DFT results

crystal	symmetry	system	functional	remark	work function [eV]	experiment
CaCo2P2(100)	P4/nmm, No. 129	7.7 Å film	DFT (PBEsol)	-	3.93	-
V	Im-3m	(111) surface, 3.4 Å film	r2SCAN meta-GGA	-	4.23	V (Im-3m): work function 4.3 eV (bulk)
AuCu2Sn3(11-20)	R-3, No. 148	3.6 Å film	optB88-vdW	-	4.37	-
AuCu3-type YTl3(111)	-	5.4 Å film	HSE06 hybrid DFT	-	3.50	-
Sr2CaGa2Ge2(010)	Immm, No. 71	6.9 Å film	optB88-vdW	-	3.46	-
Ti2Co7	-	slab cut parallel to the (001) plane, about 12 Å thick, with Cu for the outermost Co	r2SCAN meta-GGA	doubtful	4.91	-
SrAg2GaGe	I4mm	(100) surface, 9.0 Å film	r2SCAN meta-GGA	-	3.54	-
ordered Hf0.25Zr0.5Ti0.25S2	-	neutral S vacancy (site 8 of 8) in a sheet, 36-atom cell	vdW-DF2	doubtful	5.47	-
Mg2La2Sb2N(100)	I4/mmm, No. 139	9.1 Å film	vdW-DF3-opt2	-	3.56	-
SrMgAl4(10-10)	P6/mmm, No. 191	8.0 Å film	r2SCAN meta-GGA	-	4.43	-
ScAlGe(100)	P4/nmm, No. 129	11.6 Å film	HSE06 hybrid DFT	-	3.90	-
MgOsO4(010)	Cmmm, No. 65	16.2 Å film	rev-vdW-DF2	-	5.97	-
La2AgSi3(11-20)	P-6m2, No. 187	8.4 Å film	r2SCAN meta-GGA	-	3.58	-
FePdNi4(100)	C2/m, No. 12	15.1 Å film	HSE06 hybrid DFT	-	4.19	-
Ta2Co6B(111)	Fm-3m, No. 225	4.2 Å film	PBEsol+SOC	-	5.23	-
NbCo(10-10)	P63/mmc, No. 194	4.3 Å film	PBEsol+SOC	-	4.31	-
Pd8InGa2(001)	Immm, No. 71	18.2 Å film	HSEsol	-	4.91	-
BaMg2Zn2Ge2	R-3m	(11-20) surface, 11.2 Å film	HSE06 hybrid DFT	doubtful: this k-mesh is coarse for a metal	3.24	-
MoNi4(100)	I4/m, No. 87	8.5 Å film	r2SCAN meta-GGA	-	4.80	-
Cu2MoBr6	R-3, No. 148	atomically thin sheet, 2 layers	r2SCAN+rVV10	-	6.00	-
ordered Zr0.2Ti0.8(110)	I4/m, No. 87	13.9 Å film	MS-B86bl	-	3.32	-
TiAl6(100)	C2/m, No. 12	14.2 Å film	DFT-LDA	-	4.04	-
CoTi2Ge2(100)	P4/mbm, No. 127	6.1 Å film	DFT (PBEsol)	-	4.16	-
CoNi2Sn4(110)	C2/m, No. 12	7.6 Å film	HSE06 hybrid DFT	-	4.52	-
L21 Ni2CuSb(110)	-	10.4 Å film	BLYP	-	4.10	-
La8AgGa2	C2/m	(010) surface, 7.7 Å film	DFT (PBEsol)	-	3.13	-
LaTa2Fe3	P4/mmm	(110) surface, 6.4 Å film	optPBE-vdW	-	3.78	-
MgZrIrAl	F-43m	(110) surface, 11.3 Å film	vdW-DF-cx	-	3.29	-
ZrAuIn(11-20)	P63/mmc, No. 194	4.8 Å film	r2SCAN+SOC	-	4.35	-
Heusler Co2MnGa(110)	-	4.0 Å film	DFT (PBEsol)	-	4.67	-
HfMoSn3Se10	Cm, No. 8	atomically thin sheet, 2 layers	rev-vdW-DF2	-	5.76	-
ordered HfS1.4Se0.6	-	Br on the S site (site 6 of 7) in a sheet, 1 in 14	r2SCAN meta-GGA	doubtful	4.85	-